compound & space group & functional & remark & energy of mixing from GaLaO3 and GaYO3 in the R-3c structure [meV/atom] \\
\hline
Ga$_2$LaYO$_6$ & R32, #155 & MACE-MPA-0 (machine-learned potential) & doubtful: the cell and its end members may not have kept one structure & 3.899 \\